Computed values

freestanding HfO2 membrane with (100) faces and 5 cation layers, derived from the monoclinic P21/c polymorph, bare surfaces
functional: r2SCAN on r2SCAN+rVV10 geometries
remark: not checked against measurements
surface energy (mean of both faces): 2.2 J/m2
energy relative to the bulk monoclinic (P21/c) phase: 741.5 meV per cation
magnitude of the difference between its faces' vacuum levels: 0.25 eV